{"formula": "orthorhombic lanthanum lutetium oxide", "case": "+2% strain applied along the [001] axis", "xc": "PBEsol", "maximum distance from Lu to its first-shell neighbors [Å]": 2.217}
{"formula": "LuGaPAs", "sg": "Pmm2", "case": "-1.6% biaxial strain in the (010) plane", "xc": "PBEsol", "maximum distance from Lu to its first-shell neighbors [Å]": 2.674, "strain perpendicular to the (010) plane [%]": 1.557}
{"formula": "ScLuSi2O7", "sg": "C2, No. 5", "case": "pressurized to 4 GPa", "xc": "r²SCAN", "maximum distance from Lu to its first-shell neighbors [Å]": 2.317, "(V − V_0)/V_0 [%]": -2.404}
{"formula": "LuAP", "sg": "R3c, No. 161", "case": "(0001) in-plane biaxial strain of +1.6%", "xc": "PBEsol", "remark": "doubtful", "maximum distance from Lu to its first-shell neighbors [Å]": 2.427}
{"formula": "Al2LuLaO6", "sg": "Pmma, No. 51", "case": "(010) in-plane biaxial strain of -2.4%", "xc": "PBE", "maximum distance from Lu to its first-shell neighbors [Å]": 2.320, "strain perpendicular to the (010) plane [%]": 1.340}
{"formula": "M'-type lutetium tantalate", "case": "+2% strain applied along the [010] axis", "xc": "PBEsol", "maximum distance from Lu to its first-shell neighbors [Å]": 2.606, "mean ε_trans [%]": -0.347}
{"formula": "lutetium chromite", "sg": "Pnma, No. 62", "xc": "PBEsol", "remark": "not the ground state", "maximum distance from Lu to its first-shell neighbors [Å]": 2.624}
{"formula": "AlGaInLuO6", "sg": "Cm, No. 8", "case": "-1.2% strain applied along the [010] axis", "xc": "PBE", "maximum distance from Lu to its first-shell neighbors [Å]": 2.432, "mean ε_trans [%]": 0.199}
{"formula": "HgVLu", "sg": "Fmm2, No. 42", "case": "(010) in-plane biaxial strain of -2%", "xc": "PBEsol", "maximum distance from Lu to its first-shell neighbors [Å]": 3.499, "strain perpendicular to the (010) plane [%]": 0.971}